First-principles data

β-N<sub>4</sub>Si<sub>3</sub>, Si-site vanadium, charge -1, 2 unpaired electrons by DFT-PBEsol (remark: its small supercell probably lowers the symmetry) → distance from V to N (the nearest N) 1.86 Å, stretching force constant between V and N (the nearest N) 16.6 eV/Å², distance from V to N (the 2nd to 3rd nearest N) 1.92 Å, stretching force constant between V and N (the 2nd to 3rd nearest N) 13.1 eV/Å², distance from V to N (the 4th nearest N) 1.95 Å, stretching force constant between V and N (the 4th nearest N) 10.5 eV/Å²